Calculated properties

(10-10)-oriented Y3MnAl3Si2 surface (P-62m), 5.9 Å thick layer; PBEsol+SOC (remark: not the ground state); density of states within about 0.2 eV of the Fermi level 0.749 states/eV per atom; largest spin moment on one atom 2.537 μB; largest orbital moment on one atom, in size 0.029 μB
Ni3Si4 (R-3m); LDA; density of states within about 0.2 eV of the Fermi level 0.311 states/eV per atom